First-principles data

* ZrNb$_{3}$C$_{4}$ [Cmmm]: r2SCAN absorption cross section per particle volume (C$_{abs}$/V) for a small sphere immersed in water, 400 to 700 nm 17 μm²/μm³, absorption cross section per particle volume (C$_{abs}$/V) for a small sphere immersed in water, 700 to 1350 nm 8.7 μm²/μm³
* C$_{18}$H$_{10}$CrO$_{5}$ [P$\bar{1}$]: HSE06 calculated energy gap 2.9 eV